1. SnGe (F-43m): DFT-PBEsol bulk modulus 52 GPa
2. YSc2AlN4 (P2/m): DFT-r2SCAN bulk modulus 201 GPa
3. anti-Ruddlesden–Popper Ca4As2O: DFT-r2SCAN bulk modulus 62 GPa
4. Sr2SbPO6 (Fm-3m): MACE-MPA-0 (machine-learned potential) bulk modulus 131 GPa
5. ZnSiO3 ilmenite: rigid-ion Morse (force field) bulk modulus 199 GPa; vs measured: bulk modulus = 216 GPa (ilmenite, static compression XRD)
6. hexagonal CdTe, optimized starting from the Cmc2_1 phase: DFT-r2SCAN bulk modulus 40 GPa; vs measured: CdTe (F-43m): bulk modulus = 42.9 GPa
7. cubic TiBaO3 (Pm-3m): PET-OMat-S (machine-learned potential) bulk modulus 160 GPa; vs measured: bulk modulus = 200 GPa (cubic perovskite)
8. SnPb2Se3 (P-3m1): DFT-PBE bulk modulus 47 GPa